| Compound | Case | Theory | Result |
|---|---|---|---|
| transition state of the gas-phase silylation Rh(C2H4)2(acac) + SiH4 → Rh(C2H4)2(SiH3) + Hacac | singlet path, step 2 of 2; Hacac: acetylacetone (enol), acac: acetylacetonate | ωB97X-D3(BJ) | H-O distance (bond that the reaction forms) 1.44 Å; H-O Mayer bond order (bond that the reaction forms) 0.26 |
| pre-reaction complex of the gas-phase addition MoO<sub>2</sub>Cl<sub>2</sub> + H<sub>2</sub>O → MoO(OH)<sub>2</sub>Cl<sub>2</sub> | singlet | ωB97X-D3(BJ) | H-O distance (bond that the reaction breaks) 0.97 Å; H-O Mayer bond order (bond that the reaction breaks) 0.96; Mo-O distance (bond that the reaction forms) 2.43 Å; Mo-O Mayer bond order (bond that the reaction forms) 0.23; H-O distance (bond that the reaction forms) 3.51 Å; H-O Mayer bond order (bond that the reaction forms) 0.00 |
| transition state of the gas-phase reaction Ru(C2H5)Cp(CO) + SiF(OH)(OSiH3)2 → RuH(OSiF(OSiH3)2)(C2H5)Cp(CO) | singlet path; second reactant: a molecular model of a silanol beside a fluoride; surface modeled: silica | ωB97X-D3(BJ) | H-O distance (breaking bond) 1.39 Å; H-O Mayer bond order (breaking bond) 0.26; Ru-H distance (forming bond) 1.61 Å; Ru-H Mayer bond order (forming bond) 0.60; Ru-O distance (forming bond) 2.16 Å; Ru-O Mayer bond order (forming bond) 0.38 |
| saddle point of the gas-phase Si(CH<sub>3</sub>)<sub>3</sub>(OCH<sub>3</sub>) + C<sub>6</sub>H<sub>5</sub>OH → Si(CH<sub>3</sub>)<sub>3</sub>(OC<sub>6</sub>H<sub>5</sub>) + CH<sub>3</sub>OH reaction | singlet path; second reactant: a molecular model of a phenolic hydroxyl; surface modeled: an oxidised carbon mask, or a resist | ωB97X-D3(BJ) | H-O distance (forming bond) 1.03 Å; H-O Mayer bond order (forming bond) 0.75 |